* Cu [Fm-3m], Ni on Cu's site at the extrinsic stacking fault on (111): DFT (r2SCAN) (remark: this method missed its lab check) change in fault energy per 1% of sites, estimated for a dilute random solid solution 1.9 mJ/m²
* Al [Fm-3m, cubic], La_Al at the (111) CTB: r2SCAN (VASP) (remark: this method missed its lab check; the reference site may not be converged) change in fault energy per 1% of sites, estimated for a dilute random solid solution -10.1 mJ/m²